First-principles data

r2SCAN+rVV10 predicts that La on the Hf sublattice paired with a missing O atom at the 180° ferroelectric domain wall on (100) in polar orthorhombic (Pca2₁) HfO2 (tetragonal mode unflipped at the wall, zero polar-layer shift, total defect charge +1, sites (0.5, 0, 0.5) and (0.25, -0.25, 0.25) of the nonpolar prototype cell, 3-fold O site, areal pair density 1/(51 Å²)) (remark: not checked against measurements; the defect changes its form as the wall passes; uncorrected for its images' field, which can attract the wall) has a size of its energy difference between the two domains of 0.960 eV.